Simulation summary

Task: estimate the r2SCAN + Landauer transport result for P-for-Si substitution at the (111) twin boundary of MnP-structure NiSi (solute coverage 2.63 atoms/nm²) (remark: this method missed its lab check on pure metals' clean boundaries; may not be converged).
Answer: specific resistance added to the clean boundary's 0.010 fΩ m², specific resistance 1.56 fΩ m², mean electron reflection probability 48.9 % and Landauer conductance per area 0.3130 ×10¹⁵ S/m²

Task: estimate the LAK + Landauer transport result for B at the Σ3(112)[1-10] symmetric tilt GB in fcc Cu (interstitial occupancy, solute areal density of 6.39×10¹⁴ cm⁻²) (remark: the same calculation in r2SCAN missed its lab check on pure metals' clean boundaries; the solute changed the boundary's structure; may not be converged).
Answer: specific resistance added to the clean boundary's 0.227 fΩ m², specific resistance 0.336 fΩ m², mean electron reflection probability 27.5 % and Landauer conductance per area 0.8162 ×10¹⁵ S/m²